Task: estimate the optB88-vdW//rev-vdW-DF2 result for c-[C(C)CCHCHCH]* → CCHCHCHCC* on Ir(211) (remark: not checked against measurements).
Answer: ΔE of reaction with adsorbates at infinite separation 0.12 eV

Q: What does RPBE//rev-vdW-DF2 give for the elementary step CH3CH* + O* → CH2CH* + OH* on Ru(0001) (remark: not checked against measurements)?
A: The ΔE of reaction with adsorbates at infinite separation is 0.56 eV.